{"formula": "free pair of neutral argon and tantalum atoms", "case": "most stable electronic state found, E = 0 for the dissociated atoms", "xc": "scalar-relativistic PBE0", "remark": "not checked against measurements", "interatomic potential at 0.3 Å [eV]": 7622.4, "interatomic potential at 0.35 Å [eV]": 5088.4, "interatomic potential at 0.4 Å [eV]": 3514.0, "interatomic potential at 0.45 Å [eV]": 2467.6, "interatomic potential at 0.5 Å [eV]": 1766.0, "interatomic potential at 0.6 Å [eV]": 970.2}
{"formula": "an isolated pair of neutral H and He atoms", "case": "lowest electronic state found, relative to the separate atoms", "xc": "scalar-relativistic CCSD(T)", "remark": "not checked against measurements", "interatomic potential at 0.25 Å [eV]": 39.14, "interatomic potential at 0.3 Å [eV]": 26.81, "interatomic potential at 0.35 Å [eV]": 19.27, "interatomic potential at 0.4 Å [eV]": 14.48, "interatomic potential at 0.45 Å [eV]": 11.33, "interatomic potential at 0.5 Å [eV]": 9.144}
{"formula": "free pair of neutral carbon and copper atoms", "case": "most stable electronic state found, E = 0 for the dissociated atoms", "xc": "scalar-relativistic MP2", "remark": "not checked against measurements", "interatomic potential at 0.125 Å [eV]": 8463.8, "interatomic potential at 0.15 Å [eV]": 6130.0, "interatomic potential at 0.2 Å [eV]": 3476.3, "interatomic potential at 0.25 Å [eV]": 2138.9, "interatomic potential at 0.3 Å [eV]": 1410.8, "interatomic potential at 0.35 Å [eV]": 982.5}
{"formula": "free pair of neutral boron and palladium atoms", "case": "most stable electronic state found, E = 0 for the dissociated atoms", "xc": "scalar-relativistic r2SCAN", "remark": "not checked against measurements", "interatomic potential at 0.4 Å [eV]": 901.1, "interatomic potential at 0.45 Å [eV]": 652.8, "interatomic potential at 0.5 Å [eV]": 485.5, "interatomic potential at 0.6 Å [eV]": 281.6, "interatomic potential at 0.7 Å [eV]": 163.8, "interatomic potential at 0.8 Å [eV]": 91.94}
{"formula": "free pair of neutral calcium and tin atoms", "case": "most stable electronic state found, E = 0 for the dissociated atoms", "xc": "scalar-relativistic LDA", "remark": "not checked against measurements", "interatomic potential at 2 Å [eV]": 2.760, "interatomic potential at 2.2 Å [eV]": 0.579, "interatomic potential at 2.4 Å [eV]": -0.826, "interatomic potential at 2.6 Å [eV]": -1.574}
{"formula": "an isolated pair of neutral Al and Mn atoms", "case": "lowest electronic state found, relative to the separate atoms", "xc": "scalar-relativistic CCSD(T)", "remark": "not checked against measurements", "interatomic potential at 0.45 Å [eV]": 909.0, "interatomic potential at 0.5 Å [eV]": 671.2, "interatomic potential at 0.6 Å [eV]": 393.7, "interatomic potential at 0.7 Å [eV]": 248.6, "interatomic potential at 0.9 Å [eV]": 100.0, "interatomic potential at 1 Å [eV]": 62.12}
{"formula": "free pair of neutral molybdenum and barium atoms", "case": "most stable electronic state found, E = 0 for the dissociated atoms", "xc": "scalar-relativistic CCSD(T)", "remark": "not checked against measurements", "interatomic potential at 1.4 Å [eV]": 51.63, "interatomic potential at 1.5 Å [eV]": 33.34, "interatomic potential at 1.6 Å [eV]": 21.19, "interatomic potential at 1.8 Å [eV]": 7.962, "interatomic potential at 2.6 Å [eV]": 0.070}
{"formula": "an isolated pair of neutral Nb and Sb atoms", "case": "lowest electronic state found, relative to the separate atoms", "xc": "scalar-relativistic PBE0", "remark": "not checked against measurements", "interatomic potential at 2.4 Å [eV]": -2.297}
{"formula": "free pair of neutral oxygen and xenon atoms", "case": "most stable electronic state found, E = 0 for the dissociated atoms", "xc": "scalar-relativistic CCSD(T)", "remark": "not checked against measurements", "interatomic potential at 0.2 Å [eV]": 7911.5, "interatomic potential at 0.25 Å [eV]": 4877.8, "interatomic potential at 0.3 Å [eV]": 3221.1, "interatomic potential at 0.35 Å [eV]": 2246.8, "interatomic potential at 0.4 Å [eV]": 1616.6, "interatomic potential at 0.45 Å [eV]": 1177.4}
{"formula": "free pair of neutral beryllium and yttrium atoms", "case": "most stable electronic state found, E = 0 for the dissociated atoms", "xc": "scalar-relativistic Hartree-Fock", "remark": "not checked against measurements", "interatomic potential at 0.35 Å [eV]": 985.2, "interatomic potential at 0.4 Å [eV]": 705.6, "interatomic potential at 0.45 Å [eV]": 514.8, "interatomic potential at 0.5 Å [eV]": 383.8, "interatomic potential at 0.6 Å [eV]": 227.7, "interatomic potential at 0.7 Å [eV]": 144.7}
{"formula": "free pair of neutral helium and sodium atoms", "case": "most stable electronic state found, E = 0 for the dissociated atoms", "xc": "scalar-relativistic MP2", "remark": "not checked against measurements", "interatomic potential at 0.05 Å [eV]": 4641.4, "interatomic potential at 0.07 Å [eV]": 2992.2, "interatomic potential at 0.1 Å [eV]": 1815.3, "interatomic potential at 0.125 Å [eV]": 1291.6, "interatomic potential at 0.15 Å [eV]": 956.3, "interatomic potential at 0.2 Å [eV]": 565.7}
{"formula": "an isolated pair of neutral Sc and Hg atoms", "case": "lowest electronic state found, relative to the separate atoms", "xc": "scalar-relativistic PBE0", "remark": "not checked against measurements", "interatomic potential at 2.2 Å [eV]": 1.795, "interatomic potential at 2.4 Å [eV]": 0.828, "interatomic potential at 2.6 Å [eV]": 0.318, "interatomic potential at 2.8 Å [eV]": 0.040}
{"formula": "free pair of neutral vanadium and yttrium atoms", "case": "most stable electronic state found, E = 0 for the dissociated atoms", "xc": "scalar-relativistic r2SCAN", "remark": "not checked against measurements", "interatomic potential at 0.6 Å [eV]": 868.3, "interatomic potential at 0.7 Å [eV]": 517.7, "interatomic potential at 0.8 Å [eV]": 308.2}
{"formula": "free pair of neutral sodium and hafnium atoms", "case": "most stable electronic state found, E = 0 for the dissociated atoms", "xc": "scalar-relativistic r2SCAN", "remark": "not checked against measurements", "interatomic potential at 0.25 Å [eV]": 7565.0, "interatomic potential at 0.3 Å [eV]": 4844.7, "interatomic potential at 0.35 Å [eV]": 3206.8, "interatomic potential at 0.4 Å [eV]": 2212.0, "interatomic potential at 0.45 Å [eV]": 1576.7, "interatomic potential at 0.5 Å [eV]": 1146.9}
{"formula": "free pair of neutral cobalt and rhodium atoms", "case": "most stable electronic state found, E = 0 for the dissociated atoms", "xc": "scalar-relativistic Hartree-Fock", "remark": "not checked against measurements", "interatomic potential at 0.3 Å [eV]": 7808.6, "interatomic potential at 0.35 Å [eV]": 5246.3, "interatomic potential at 0.4 Å [eV]": 3639.5, "interatomic potential at 0.45 Å [eV]": 2600.4, "interatomic potential at 0.5 Å [eV]": 1911.9, "interatomic potential at 0.6 Å [eV]": 1019.6}
{"formula": "free pair of neutral potassium and barium atoms", "case": "most stable electronic state found, E = 0 for the dissociated atoms", "xc": "scalar-relativistic CCSD(T)", "remark": "not checked against measurements", "interatomic potential at 1.5 Å [eV]": 37.01, "interatomic potential at 1.6 Å [eV]": 27.33, "interatomic potential at 1.8 Å [eV]": 15.29, "interatomic potential at 2 Å [eV]": 8.774, "interatomic potential at 2.2 Å [eV]": 5.170, "interatomic potential at 2.4 Å [eV]": 3.230}
{"formula": "an isolated pair of neutral S and Co atoms", "case": "lowest electronic state found, relative to the separate atoms", "xc": "scalar-relativistic ωB97M-V", "remark": "not checked against measurements", "interatomic potential at 1.8 Å [eV]": -2.824}
{"formula": "free pair of neutral chromium and niobium atoms", "case": "most stable electronic state found, E = 0 for the dissociated atoms", "xc": "scalar-relativistic LDA", "remark": "not checked against measurements", "interatomic potential at 2 Å [eV]": -4.113}
{"formula": "an isolated pair of neutral Si and Rb atoms", "case": "lowest electronic state found, relative to the separate atoms", "xc": "scalar-relativistic PBE0", "remark": "not checked against measurements", "interatomic potential at 1.1 Å [eV]": 77.18, "interatomic potential at 1.2 Å [eV]": 52.62, "interatomic potential at 1.3 Å [eV]": 35.77, "interatomic potential at 1.4 Å [eV]": 24.36, "interatomic potential at 1.5 Å [eV]": 16.69, "interatomic potential at 1.6 Å [eV]": 11.51}
{"formula": "free pair of neutral cadmium and indium atoms", "case": "most stable electronic state found, E = 0 for the dissociated atoms", "xc": "scalar-relativistic CCSD(T)", "remark": "not checked against measurements; less sure, as one determinant describes the pair poorly", "interatomic potential at 1.1 Å [eV]": 180.4}
{"formula": "free pair of neutral manganese and platinum atoms", "case": "most stable electronic state found, E = 0 for the dissociated atoms", "xc": "scalar-relativistic MP2", "remark": "not checked against measurements; lacks spin-orbit coupling, which matters here; far from CCSD(T), as second order isn't enough", "interatomic potential at 1.4 Å [eV]": 19.08}
{"formula": "an isolated pair of neutral Mo and Os atoms", "case": "lowest electronic state found, relative to the separate atoms", "xc": "scalar-relativistic CCSD(T)", "remark": "not checked against measurements; lacks spin-orbit coupling, which matters here", "interatomic potential at 1.2 Å [eV]": 79.92, "interatomic potential at 1.3 Å [eV]": 45.81, "interatomic potential at 1.4 Å [eV]": 24.84, "interatomic potential at 1.5 Å [eV]": 12.06, "interatomic potential at 2 Å [eV]": -3.210}
{"formula": "free pair of neutral chromium and antimony atoms", "case": "most stable electronic state found, E = 0 for the dissociated atoms", "xc": "scalar-relativistic r2SCAN", "remark": "not checked against measurements", "interatomic potential at 0.7 Å [eV]": 619.5, "interatomic potential at 0.8 Å [eV]": 384.5, "interatomic potential at 0.9 Å [eV]": 251.2, "interatomic potential at 1 Å [eV]": 166.8, "interatomic potential at 1.1 Å [eV]": 110.7, "interatomic potential at 1.2 Å [eV]": 72.55}
{"formula": "free pair of neutral neon and krypton atoms", "case": "most stable electronic state found, E = 0 for the dissociated atoms", "xc": "scalar-relativistic r2SCAN", "remark": "this method missed its lab check on noble gases' repulsion below 80 eV", "interatomic potential at 0.15 Å [eV]": 11869.6, "interatomic potential at 0.2 Å [eV]": 6944.6, "interatomic potential at 0.25 Å [eV]": 4402.9, "interatomic potential at 0.3 Å [eV]": 2894.4, "interatomic potential at 0.35 Å [eV]": 1971.2, "interatomic potential at 0.4 Å [eV]": 1388.4}
{"formula": "free pair of neutral oxygen and phosphorus atoms", "case": "most stable electronic state found, E = 0 for the dissociated atoms", "xc": "scalar-relativistic ωB97M-V", "remark": "not checked against measurements", "interatomic potential at 0.8 Å [eV]": 67.95, "interatomic potential at 0.9 Å [eV]": 34.10, "interatomic potential at 1 Å [eV]": 14.58, "interatomic potential at 1.1 Å [eV]": 3.667, "interatomic potential at 1.2 Å [eV]": -2.167, "interatomic potential at 1.3 Å [eV]": -5.032}
{"formula": "isolated neutral Ni–Ni diatomic system", "case": "most stable electronic state found, E = 0 for the dissociated atoms", "xc": "scalar-relativistic ωB97M-V", "remark": "not checked against measurements", "interatomic potential at 0.6 Å [eV]": 626.1, "interatomic potential at 0.7 Å [eV]": 355.3, "interatomic potential at 0.8 Å [eV]": 213.4, "interatomic potential at 0.9 Å [eV]": 127.7, "interatomic potential at 1 Å [eV]": 76.26, "interatomic potential at 1.1 Å [eV]": 45.46}
{"formula": "free pair of neutral strontium and rhodium atoms", "case": "most stable electronic state found, E = 0 for the dissociated atoms", "xc": "scalar-relativistic MP2", "remark": "not checked against measurements; less sure, as one determinant describes the pair poorly", "interatomic potential at 1.8 Å [eV]": -0.355, "interatomic potential at 2 Å [eV]": -2.318, "interatomic potential at 2.2 Å [eV]": -2.744}
{"formula": "free pair of neutral antimony and platinum atoms", "case": "most stable electronic state found, E = 0 for the dissociated atoms", "xc": "scalar-relativistic ωB97M-V", "remark": "not checked against measurements", "interatomic potential at 0.4 Å [eV]": 8594.0, "interatomic potential at 0.45 Å [eV]": 5983.4, "interatomic potential at 0.5 Å [eV]": 4312.0, "interatomic potential at 0.6 Å [eV]": 2402.8, "interatomic potential at 0.7 Å [eV]": 1385.7, "interatomic potential at 0.8 Å [eV]": 821.5}
{"formula": "free pair of neutral strontium and tin atoms", "case": "most stable electronic state found, E = 0 for the dissociated atoms", "xc": "scalar-relativistic Hartree-Fock", "remark": "not checked against measurements", "interatomic potential at 1.3 Å [eV]": 76.81, "interatomic potential at 1.4 Å [eV]": 54.23, "interatomic potential at 1.5 Å [eV]": 38.54, "interatomic potential at 1.6 Å [eV]": 27.60, "interatomic potential at 1.8 Å [eV]": 14.62, "interatomic potential at 2 Å [eV]": 8.012}
{"formula": "free pair of neutral chlorine and argon atoms", "case": "most stable electronic state found, E = 0 for the dissociated atoms", "xc": "scalar-relativistic Hartree-Fock", "remark": "not checked against measurements", "interatomic potential at 2.8 Å [eV]": 0.234, "interatomic potential at 3 Å [eV]": 0.118}
{"formula": "free pair of neutral calcium and lanthanum atoms", "case": "most stable electronic state found, E = 0 for the dissociated atoms", "xc": "scalar-relativistic ωB97M-V", "remark": "not checked against measurements", "interatomic potential at 0.6 Å [eV]": 1042.3, "interatomic potential at 0.7 Å [eV]": 620.5, "interatomic potential at 0.8 Å [eV]": 395.7, "interatomic potential at 0.9 Å [eV]": 264.7, "interatomic potential at 1 Å [eV]": 179.4, "interatomic potential at 1.1 Å [eV]": 120.2}
{"formula": "free pair of neutral phosphorus and arsenic atoms", "case": "most stable electronic state found, E = 0 for the dissociated atoms", "xc": "scalar-relativistic LDA", "remark": "not checked against measurements", "interatomic potential at 0.2 Å [eV]": 9336.9, "interatomic potential at 0.25 Å [eV]": 5811.6, "interatomic potential at 0.3 Å [eV]": 3760.9, "interatomic potential at 0.35 Å [eV]": 2542.0, "interatomic potential at 0.4 Å [eV]": 1792.9, "interatomic potential at 0.45 Å [eV]": 1313.3}